Calculated properties

r2SCAN+rVV10 gives iPrOH adsorbed on α-cristobalite SiO2(101) with 2.4 OSiMe3 and 2.4 OH per nm² (molecularly adsorbed at 0.61 per nm²) (remark: not checked against measurements; one of several forms of this termination) an adsorption energy (negative if bound) of -0.83 eV.